First-principles data

Q: What does harmonic transition-state theory on r2SCAN+rVV10//rev-vdW-DF2 give for the reaction CH2OH* → CH2* + OH* on N-terminated ε-TaN(10-11) (remark: the same calculation in rev-vdW-DF2 missed its lab check on barriers)?
A: The log10 of the forward rate constant in s⁻¹ (200 °C) is 8.9, the log10 of the forward rate constant in s⁻¹ (300 °C) is 9.6, the log10 of the forward rate constant in s⁻¹ (400 °C) is 10.2 and the log10 of the backward rate constant in s⁻¹ (300 °C, per site at unit coverages) is -11.1.

Q: What does scalar-relativistic r2SCAN give for a neutral C atom interacting with a neutral Si atom in vacuum (lowest electronic state found)?
A: The highest occupied orbital energy (0.7 Å apart) is -6.89 eV, the highest occupied orbital energy (0.8 Å apart) is -7.04 eV, the highest occupied orbital energy (0.9 Å apart) is -7.24 eV, the highest occupied orbital energy (1 Å apart) is -7.49 eV, the highest occupied orbital energy (1.1 Å apart) is -7.82 eV and the highest occupied orbital energy (1.2 Å apart) is -7.41 eV.